* SrNbF7 [P21/m]: r2SCAN nearest neighbours (Nb–F) 1.91 Å, nearest neighbours (Sr–F) 2.48 Å